amorphous InZnO_x (In/Zn = 1/2), Zn atom (bonded to 4 O; 3.62 Å from the defect) at an O vacancy holding two H (charge +2; as one H on metal and a hydroxyl; the missing O was bonded to 1 In and 3 Zn; nearest metals Zn at 1.9 Å, Zn at 2.0 Å, In at 2.2 Å, Zn at 2.2 Å and Zn at 2.8 Å) by DFT (r2SCAN) (remark: not checked against measurements; a learned potential made the glass; without the cell's charged background, about 0.2 eV higher per unit of positive charge; with the core hole its sign may differ) => ΔEB(Zn 1s, initial state) with respect to the pristine-film Zn average -0.04 eV, Zn 1s BE shift (initial state only, same atom, defective minus pristine) -0.07 eV